Calculated properties

Calculations on KLaSi4 (Pmmm) with r2SCAN meta-GGA yield a theoretical bandgap energy of 0.0 eV.
Calculations on a two-dimensional structure of SrBi$_{2}$Te$_{4}$ with HSE06@PBE yield a theoretical bandgap energy of 1.7 eV.